hybrid DFT (HSE06) run on a Ge dangling bond (backed by two Ge and one Si) with added OH near the interface of SiO2 on relaxed Si0.25Ge0.75(001), 0.5 Å into the Si0.25Ge0.75 from interface 2 (remark: one site in one model; one charge is only metastable; a lower structure may be missing; the passivant doesn't stay bonded at the defect; the defect moves or rebonds away from this site; its rebonding leaves an atom further out short of a bond; its depth differs with its charge; this method missed its lab check) finished: thermodynamic charge transition level ε(0/-1) referenced to the Si0.25Ge0.75 valence band maximum = 1.41 eV